* Ru(acac)3* → Ru(acac)2* + acac* on CH3-modified Ru(0001) (CH3 coverage 5.0 nm⁻²), 1.59 nm² cell, acac: acetylacetonate: rev-vdW-DF2 (remark: the barrier may be too high, as the path starts above the reactants' lowest state; a lower path may have been missed) Ru-O bond length in the transition state (breaking bond) 2.48 Å, imaginary frequency of the transition state (magnitude, rigid slab) 79 cm-1, Bader charge on the adsorbate in the transition state (net) -0.84 e, zero-point vibrational energy correction to the forward reaction barrier -0.04 eV